| Crystal | Space group | Case | Functional | Result |
|---|---|---|---|---|
| L21 InCu2Sc | - | +2% biaxial (001) strain at constant perpendicular cell length | LDA | D(E) averaged from about 0.2 eV below to about 0.2 eV above E_F 0.364 states/eV per atom; avg. Fermi velocity v_F 5.912 10⁵ m/s; elastic strain energy 9.657 meV/atom; average in-plane stress (tensile positive) 4.846 GPa |
| InPdHf2 | P4/mmm | same cell size and shape as Hf2CuIn | WC | D(E) averaged from about 0.2 eV below to about 0.2 eV above E_F 0.754 states/eV per atom; avg. Fermi velocity v_F 3.951 10⁵ m/s |
| C54 TiGe2 | Fddd | -0.5% uniaxial strain along [001] | PBEsol | D(E) averaged from about 0.2 eV below to about 0.2 eV above E_F 0.354 states/eV per atom; elastic strain energy 0.294 meV/atom; uniaxial tensile stress (negative in compression) -1.423 GPa |
| TaNi2P2 | P-3m1 | - | PBEsol | D(E) averaged from about 0.2 eV below to about 0.2 eV above E_F 0.547 states/eV per atom; Hill shear modulus 65.99 GPa; VRH-averaged elastic modulus E 179.2 GPa; elastic constant C11 316.5 GPa; elastic constant C12 148.1 GPa; elastic constant C13 161.3 GPa |
| TiNbN2 | Pmc21 | - | r²SCAN | D(E) averaged from about 0.2 eV below to about 0.2 eV above E_F 0.581 states/eV per atom |
| Al3Pt2Ir | Cmmm | same cell size and shape as IrCu2Al3 | r²SCAN | D(E) averaged from about 0.2 eV below to about 0.2 eV above E_F 0.417 states/eV per atom; direction-averaged Drude plasma frequency 6.209 eV; direction-averaged resistivity scaling figure of merit (ρ_0λ) 9.820 10⁻¹⁶ Ω m² |
| Zr2TiMgC | P4/mmm | - | SCAN | D(E) averaged from about 0.2 eV below to about 0.2 eV above E_F 0.573 states/eV per atom |
| GaNi2Co | P4/mmm | -2% [001] uniaxial strain | PBEsol+SOC | D(E) averaged from about 0.2 eV below to about 0.2 eV above E_F 1.243 states/eV per atom; largest on-site spin moment 1.351 μ_B; maximum absolute local orbital moment 0.108 μ_B |
| rutile IrO2 | - | -1% [100] uniaxial strain | revTPSS | D(E) averaged from about 0.2 eV below to about 0.2 eV above E_F 0.499 states/eV per atom; elastic strain energy 0.305 meV/atom; uniaxial tensile stress (negative in compression) -0.803 GPa |
| Sr2Cr2OTe2F2 | I4/mmm | at 12 GPa | SCAN | D(E) averaged from about 0.2 eV below to about 0.2 eV above E_F 0.179 states/eV per atom; spin polarization P close to the Fermi level 89.71 %; largest on-site spin moment 3.707 μ_B |
| NiIrSi2 | Pmm2 | - | HSE06 | D(E) averaged from about 0.2 eV below to about 0.2 eV above E_F 0.210 states/eV per atom; avg. Fermi velocity v_F 7.041 10⁵ m/s |
| Zn2AgNi2Ca | P-3m1 | - | HSE03 | D(E) averaged from about 0.2 eV below to about 0.2 eV above E_F 0.386 states/eV per atom; Hill shear modulus 27.45 GPa; VRH-averaged elastic modulus E 72.53 GPa; elastic constant C11 135.0 GPa; elastic constant C12 72.57 GPa; elastic constant C13 45.92 GPa |
| blue gold (In2Au) | - | +0.8% [111] uniaxial strain | HSE06 | D(E) averaged from about 0.2 eV below to about 0.2 eV above E_F 0.306 states/eV per atom; avg. Fermi velocity v_F 13.75 10⁵ m/s; elastic strain energy 0.169 meV/atom; uniaxial tensile stress (negative in compression) 0.155 GPa |
| Pt5Sn | P-62m | - | PBEsol | D(E) averaged from about 0.2 eV below to about 0.2 eV above E_F 0.807 states/eV per atom; Hill shear modulus 49.62 GPa; VRH-averaged elastic modulus E 139.4 GPa; elastic constant C11 335.7 GPa; elastic constant C12 212.2 GPa; elastic constant C13 194.9 GPa |
| PtNb | P4/mmm | same cell size and shape as NbRh | BEEF-vdW | D(E) averaged from about 0.2 eV below to about 0.2 eV above E_F 0.784 states/eV per atom; avg. Fermi velocity v_F 5.478 10⁵ m/s |
| gray tin (Sn) | - | -3% [110] uniaxial strain | WC | D(E) averaged from about 0.2 eV below to about 0.2 eV above E_F 0.084 states/eV per atom |